* Cs2SiCl6 [Fm-3m, no. 225]: HSE06 calculated minimum direct band gap 4.61 eV, calculated E_g^SOC 4.58 eV
* Ga2TeSeS [Cc]: r2SCAN+rVV10 average Bader charge of Ga 1.02 e, average Bader charge of Te -0.42 e, average Bader charge of Se -0.73 e, average Bader charge of S -0.90 e
* La-Pd-Zn-Al compound La3Pd6Zn2Al [P-3m1, no. 164]: r2SCAN density 8.09 g cm⁻³
* Ti8O13 (titanium oxide) [R-3, no. 148]: r2SCAN+U electron mass m* in the basal (ab) plane 9.9 m_0, electron effective mass along the c axis 22 m_0
* Ca-Ni-Zn compound Ca4Ni2Zn3 [C2/m, no. 12]: r2SCAN single-crystal elastic constant C46 -10.7 GPa
* Sr4Sb2O9 [P21/c, no. 14]: r2SCAN calculated E_g 2.77 eV
* Sc-Al compound ScAl7 [Fm-3m, no. 225]: r2SCAN volume 16.7 Å³/atom
* YGaTe3 (yttrium gallium telluride) [Ama2, no. 40]: HSE06 calculated minimum direct band gap 1.16 eV, calculated E_g^SOC 0.83 eV, calculated lowest direct bandgap including spin-orbit interaction 0.93 eV
* CsZr6CI14 [Cmce, no. 64]: r2SCAN+rVV10 depth of the opposite-spin VBM below the overall VBM 0.92 eV, energy of the other spin channel's band edge above the conduction band minimum 0.40 eV
* LiTlUBr6 (lithium thallium uranium bromide) [P-31c, no. 163]: r2SCAN+U 4p orbital population per Br atom (occupied states) 5.3, Br 4p-band center vs. VBM (occupied states) -1.99 eV
* CaAl3Si (calcium aluminum silicide) [I4mm, no. 107]: r2SCAN Ca 3d partial density of states at the Fermi level per eV per Ca atom 0.46, Al 3p partial density of states at the Fermi level per eV per Al atom 0.24, Si 3p partial density of states at the Fermi level per eV per Si atom 0.23
* La-Y-Rh compound LaYRh [P21/c, no. 14]: r2SCAN (remark: metallic, and in good metals electrons carry most of the heat) B/G ratio 3.13, longitudinal speed of sound 3.62 km s⁻¹, transverse sound velocity 1.71 km s⁻¹, Debye velocity 1.93 km s⁻¹, θ_D 184 K, κ_L,min 0.40 W/(m K)
* PrPtSb (praseodymium platinum antimonide) [P63mc, no. 186]: r2SCAN Pt–Sb nearest-neighbor distance 2.65 Å, Pr–Pt nearest-neighbor distance 3.19 Å
* CeCo2As2 (cerium cobalt arsenide) [I4/mmm, no. 139]: r2SCAN bulk resistivity times mean free path along the axis where the product is largest 21.7 ×10⁻¹⁶ Ω m², degree of spin polarization of the current 75 %
* Cs2LiInSb2 (cesium lithium indium antimonide) [Ibam, no. 72]: r2SCAN+rVV10 average Bader charge of Cs 0.69 e, average Bader charge of Li 0.88 e, average Bader charge of In 0.42 e, average Bader charge of Sb -1.33 e
* SrMn(AsO4)2 [C2/m]: r2SCAN+U volume 13.1 Å³/atom